In3SrBa2 [Cmmm, no. 65] by r²SCAN -> density of states at the Fermi level 0.56 per eV per atom
NiTbSi2 [Cmcm, no. 63] by r²SCAN -> resistivity–mean free path product along the worst axis 20.9 ×10⁻¹⁶ Ω m²
Y3SiTe2 [C2/c, no. 15] by r2SCAN+rVV10 -> volume-specific absorption cross-section σ_abs/V of a small sphere in H₂O (400–700 nm) 13 μm²/μm³, volume-specific absorption cross-section σ_abs/V of a small sphere in H₂O (700–1350 nm) 10 μm²/μm³
CuCaF5 [P2_1/c, no. 14] by r²SCAN -> magnetization M 0.00 μ_B/atom
Ta7Nb2Pd [P-1] by r²SCAN (remark: metallic, and in good metals electrons carry most of the heat) -> Pugh's ratio B/G 3.31, vl 4.34 km/s, vt 2.02 km/s, average sound speed v_avg 2.27 km/s, Debye characteristic temperature 259 K, minimum lattice thermal conductivity 0.69 W m⁻¹ K⁻¹
Fe5Sr5O14 [Pmmm, no. 47] by r2SCAN+U -> modulus of elasticity in shear 86.4 GPa, modulus of elasticity 218 GPa, Poisson ratio (ν) 0.26, D_calc 5.43 g/cm^3, bulk modulus of elasticity 151 GPa, universal anisotropy factor AU 0.05
Ag3Ga3SiSe8 [P-4] by r2SCAN+rVV10 -> hole effective mass in the ab plane 1.3 m0, effective mass of holes in the c direction 1.4 m0
Sr4CaMn2O6S2 [P-4m2] by r²SCAN -> Drude plasma frequency 1.02 eV, rms electron group velocity at EF 2.19 ×10⁵ m/s, electrical resistivity times electron MFP 130 ×10⁻¹⁶ Ω m², minimum plasma frequency 0.16 eV, maximum plasma frequency 1.25 eV, resistivity–mean free path product along the best axis 88.3 ×10⁻¹⁶ Ω m²
Zn4Y [I4/mmm, no. 139] by r²SCAN -> Drude plasma frequency 4.60 eV, rms electron group velocity at EF 7.80 ×10⁵ m/s, electrical resistivity times electron MFP 19.0 ×10⁻¹⁶ Ω m², minimum plasma frequency 4.15 eV, maximum plasma frequency 5.40 eV, resistivity–mean free path product along the best axis 14.1 ×10⁻¹⁶ Ω m²
C14H18N4O4S2 [P-1, no. 2] by r2SCAN+rVV10 -> first-order pressure coefficient of the electronic gap -42.5 meV/GPa, calculated slope of Eg versus the natural logarithm of volume 0.53 eV, calculated volume deformation potential of the minimum direct band gap 0.19 eV, bulk modulus of elasticity 12.6 GPa
Pd5Sr4P5 [Cmcm, no. 63] by r²SCAN -> nearest-neighbour spacing d(P–P) 2.27 Å, shortest Pd–P bond length 2.39 Å, shortest Sr–Pd bond length 3.17 Å, shortest Sr–P bond length 3.20 Å
CaBaTe2 [P6_3/mmc, no. 194] by r2SCAN+rVV10 -> energy above the hull (EAH) 52 meV per atom, atomisation energy per atom 4.33 eV/atom, D_calc 4.84 g/cm^3, heat of formation with spin-orbit effects included -1.961 eV/atom